Calculated properties

Compound  Case  Method  Remark  Net Cu growth per cycle (200 °C) [atoms/nm²]
thermal atomic layer deposition of copper on Cu(111) from copper acetylacetonate (Cu(acac)2) and Zn(C2H5)2  doses: 10 Pa for 2 s then 100 Pa for 10 s, with 5 s purges, acac: acetylacetonate  a mean-field microkinetic model on optB88-vdW//rev-vdW-DF2 (worse than guessing on published processes)  this model missed its lab check; the precursor already loosens a ligand as it lands; the model has no sink for the precursor's carbon, so any that stays limits growth; self-limited growth, with solid ZnO favoured  1.5